DFT results

XeF₂ on a fluorinated monoclinic HfO₂(001) slab with 7.6 F in bridging sites per nm², molecular adsorption, coverage 0.95 nm⁻²
functional: RPBE-D3//r2SCAN+rVV10
remark: not checked against measurements; one of several forms of this termination; the surface is metastable, as it has a lower form; at best metastable, as a reacted form is lower in r2SCAN+rVV10
electronic adsorption energy ΔE_ads, exothermic negative: -0.71 eV

α-cristobalite SiO2(101) with 2.4 OSiMe3 and 2.4 OH per nm², F atom (bonded to C of the surface; accepting an H bond from O) of reacted XeF2 (split into Xe (with no bond to the surface), F (on Si) and CH3F (with CH3 from the slab, with no bond to the surface)), coverage 0.61 per nm²
functional: r2SCAN on r2SCAN+rVV10 geometries
remark: one of several forms of this termination; other products may be lower
F Bader charge (ground state): -0.69 e
Bader charge on core-ionised F, counting the hole's positive charge: 0.05 e
extra electrons in the adsorbate's Bader volumes with the core hole relative to the ground state (overestimate of charge transfer): 0.26

the gas-phase dissociation ReOBr⁻ → ReBr + O⁻
functional: ωB97M-V//ωB97X-D3(BJ)
remark: not checked against measurements; includes a large, rough spin-orbit shift; a ground state's spin is unsure
fragmentation energy at 0 K: 7.41 eV

a-GaZnO (Ga:Zn = 1:2), O atom (bonded to 3 Ga and 1 Zn; 2.81 Å from the defect) at an O vacancy holding one H (charge +1; as H on metal; the missing O was bonded to 2 Ga and 1 Zn; nearest metals Ga at 1.8 Å, Zn at 1.9 Å, Zn at 2.5 Å, Ga at 3.2 Å and Zn at 3.6 Å)
functional: r²SCAN
remark: such values missed their lab check; a learned potential made the glass; includes a lasting rearrangement of the glass
¹⁷O quadrupolar coupling constant C_Q: 1.73 MHz
quadrupolar asymmetry parameter ηQ: 0.44

c-Si, point defect C_Si, neutral defects at 1e20 cm⁻³
functional: HSE06 (partly with r2SCAN force constants) + T-matrix and Boltzmann transport
remark: the same calculation in r2SCAN missed its lab check
⟨τph-def⁻¹⟩ at 1 THz (mass difference only): 0.0083 ns⁻¹
⟨τph-def⁻¹⟩ at 1.5 THz (mass difference only): 0.043 ns⁻¹
⟨τph-def⁻¹⟩ at 2 THz (mass difference only): 0.14 ns⁻¹
⟨τph-def⁻¹⟩ at 3 THz (mass difference only): 0.94 ns⁻¹
⟨τph-def⁻¹⟩ at 4 THz (mass difference only): 5.6 ns⁻¹
⟨τph-def⁻¹⟩ at 6 THz (mass difference only): 22 ns⁻¹

clean Cu(111), band of the bend of CH bonded to two C (mixed with the C-C stretch of CH bonded to two C; bend of CH bonded to two C and Cu; the 4th highest in wavenumber of 8 such; one mode per cell) at the reacting site after the step aniline → NHPh* + H* (aniline dissociates at a bond to H), in-plane cell area of 0.9 nm²
functional: r2SCAN+rVV10
remark: not checked against measurements; the product may have lower forms
IR band intensity per simulation cell (electric field along the surface normal): 0.1 km/mol

individual W atom on the (111) surface of Ag
functional: r2SCAN+rVV10
shortest interatomic distance to Ag at the top of the lowest hopping barrier: 2.69 Å
elevation above the unadsorbed surface's outermost atom at the activated state of the easiest hop: 2.08 Å
Bader charge in the transition state (TS) of the easiest hop: 0.24 e
adatom local spin magnetic moment, magnitude, by Hirshfeld analysis at the saddle of the minimum-barrier hop: 4.35 Bohr magnetons

orthorhombic ZrO₂ in #29, point defect Arᵢ
functional: r²SCAN
remark: this charge state isn't settled
nearest-neighbor Ar-O distance (charge state -2): 2.42 Å

amorphous GeS₂ network, reaction S-S + HF → S-F + H-S of one molecule with one S-S bond, at the bond giving the lowest saddle point located
functional: r2SCAN on r2SCAN+rVV10 geometries
remark: barely checked against measurements; a learned potential made the glass; probably about 0.2 eV too low, to judge by coupled cluster on molecules
activation energy Ea from the lowest-energy pre-reaction state at the bond: 2.19 eV

WCl₆ adsorption complex on clean W(110), coverage 0.88 per nm², reacted: split into WCl4 (on W) and 2 × Cl (on W), 2 W-Cl bonds opened
functional: r2SCAN+rVV10
ΔEc,nl on adsorption (nonlocal dispersion term): -1.16 eV

gas-phase RuH⁺ production via e⁻ + RuH(CO) → RuH⁺ + CO + 2e⁻
functional: ωB97M-V//ωB97X-D3(BJ)
remark: not checked against measurements; a ground state's spin is unsure
thermodynamic threshold energy at 0 K: 10.19 eV

the gas-phase ion-pair formation e⁻ + Ga(OEt)3 → Ga(OEt)2⁻ + OEt⁺ (rearranged) + e⁻
functional: B2GP-PLYP-D3(BJ)//ωB97X-D3(BJ)
remark: not checked against measurements
thermodynamic threshold energy at 0 K: 7.91 eV

the reaction Si3H8* + Cl* → SiH3SiH2SiH2* + HCl* on Si-terminated TiSi(210) (axes b < c < a)
functional: harmonic transition-state theory on RPBE//rev-vdW-DF2
remark: an adsorbate has partly split; a lower path, on which other bonds change too, may exist
200 °C forward rate constant per site at unit coverages, log10(k/s⁻¹): -2.7
300 °C forward rate constant per site at unit coverages, log10(k/s⁻¹): 0.2
400 °C forward rate constant per site at unit coverages, log10(k/s⁻¹): 2.1
log₁₀(k_−1/s⁻¹), reverse step, per site with θ = 1 for each reacting adsorbate, T = 300 °C: 7.5

monoclinic Hf₀.₅Zr₀.₅O₂ (P21/c) missing 3.12% of its O atoms, with the resulting vacancies uncompensated, epitaxially strained to the (111) plane of the polar phase at +2% biaxial strain, in its own lowest-energy orientation, single Hf₁₆Zr₁₆O₆₂ SQS
functional: r²SCAN
remark: not checked against measurements
smallest of the three pseudocubic lattice parameters: 4.962 Å
pseudocubic lattice parameter bpc, with apc ≤ bpc ≤ cpc: 5.120 Å
max(apc, bpc, cpc): 5.329 Å

WF₅⁻ + F dissociation channel of electron attachment to an isolated WF₆ molecule
functional: CCSD(T)//ωB97X-D3(BJ)
remark: not checked against measurements; some of this molecule's thresholds have a large triples correction
thermodynamic threshold energy at 0 K: 2.62 eV

amorphous form of InGaZnO₄, O atom (of a hydroxyl; neighbours Ga at 1.90 Å (which has 4 O), In at 2.17 Å (5 O); H at 0.981 Å; 0.98 Å from the defect) at interstitial H (charge +1; as a hydroxyl; nearest metals Ga at 2.5 Å, Ga at 2.6 Å, In at 2.6 Å, Ga at 2.9 Å and Zn at 3.1 Å)
functional: LAK on r2SCAN geometries
remark: such values missed their lab check; a learned potential made the glass
¹⁷O quadrupolar coupling constant C_Q: 7.53 MHz
quadrupolar asymmetry parameter ηQ: 0.62

Mo-site Ti paired with a neighbouring Se vacancy in free-standing ML 2H-MoSe₂
functional: r2SCAN+rVV10
remark: not checked against measurements
binding energy Eb (neutral pair from neutral constituents, isolated defects minus complex): 0.33 eV

Si₃₆F₈O₆₈ model of FSG (SiOF) containing 7 atom % F, one N2 molecule
functional: rev-vdW-DF2 on r2SCAN+rVV10 geometries
remark: not checked against measurements; the glass is a bond-switching model
incorporation energy at the lowest-energy site (relative to the isolated gas species, negative if bound, median of 5 supercells): -0.25 eV

a-InGaO (In:Ga = 1:2), Ga atom (bonded to 4 O; to 5 O without the defect; 2.82 Å from the defect) at interstitial H (charge -1; as H on metal; nearest metals Ga at 1.5 Å, Ga at 2.2 Å, Ga at 2.8 Å, Ga at 3.1 Å and Ga at 3.7 Å)
functional: LAK on r2SCAN geometries
remark: such values missed their lab check; a learned potential made the glass; usually not the lowest form at this charge; includes a lasting rearrangement of the glass; the sign means little, as η is near 1
⁷¹Ga quadrupolar coupling constant C_Q: 27.0 MHz

P-doped silica glass (PSG, atomic P/Si = 1/8, Si₃₂P₄O₇₄ supercell), reaction P-O + HCl → P-Cl + H-O of one molecule with one P-O bond, single site chosen for a low-energy product: bond length 1.58 Å, P under attack bound to 4 O, departing O bound to 1 P and 1 Si with a bond angle of 143°
functional: rev-vdW-DF2 on r2SCAN+rVV10 geometries
remark: not checked against measurements; the glass is a bond-switching model
insertion energy of the intact molecule from the gas phase to a site beside the bond in the empty glass: -0.05 eV

orthorhombic Hf₃P₂ in #62, crystal structure from r²SCAN, cell edges b, c, a in order of increasing length
functional: HSE06
ballistic conductance per unit area across the (001) plane: 0.261 ×10¹⁵ S/m²
ballistic conductance per unit area across the (100) plane: 0.255 ×10¹⁵ S/m²
ballistic conductance per unit area across the (010) plane: 0.255 ×10¹⁵ S/m²
ballistic conductance per unit area across the (110) plane: 0.256 ×10¹⁵ S/m²
ballistic conductance per unit area across the (101) plane: 0.262 ×10¹⁵ S/m²
ballistic conductance per unit area across the (011) plane: 0.261 ×10¹⁵ S/m²

gaseous In(vinyl)2, name: divinylindium
functional: r2SCAN-D4//ωB97X-D3(BJ)
remark: not checked against measurements
vertical ionization potential: 7.02 eV
IP_ad: 6.00 eV
EA_vert: 0.93 eV
EA_ad: 1.48 eV
anion VDE: 1.76 eV

orthorhombic ZrBi₂ in #58, crystal structure from r2SCAN, cell edges c, a, b in order of increasing length
functional: r2SCAN + SOC + Boltzmann transport with a constant mean free path
remark: the same calculation in r2SCAN missed its lab check; without dispersion, so weakly bound layers or chains may lie too far apart; the mean Hall coefficient's sign depends on the scattering that is assumed; so anisotropic that a polycrystal's value can lie far from the mean
weak-field ordinary Hall coefficient at 295 K with the magnetic field along the a axis: 29.8 ×10⁻¹⁰ m³/C
normal Hall coefficient at 295 K (low field along b, negative for n-type conduction): -34.2 ×10⁻¹⁰ m³/C
295 K low-field ordinary Hall coefficient (B along c, electrons negative, holes positive): -37.4 ×10⁻¹⁰ m³/C
ordinary ⟨RH⟩ (295 K, B → 0, orientation average): -13.9 ×10⁻¹⁰ m³/C

Si₂₇C₁₈O₄₅H₅₄ model of porous organosilicate glass (SiCOH) with two methyls for every three silicon atoms, reaction Si-O + HF → Si-F + H-O of one molecule with one Si-O bond, in the product state for one 1.64 Å bond selected for its low-energy transition state, attacked Si coordinated to 3 O and 1 C, leaving O to 2 Si at 128° to that bond
functional: r2SCAN+rVV10
remark: the glass is a bond-switching model
net charge on the attacked Si by Bader partitioning: 3.16 e
Bader charge q(O) of the leaving atom: -1.47 e
Bader charge q of the F from the incoming molecule: -0.85 e
q_Bader(transferred H): 0.66 e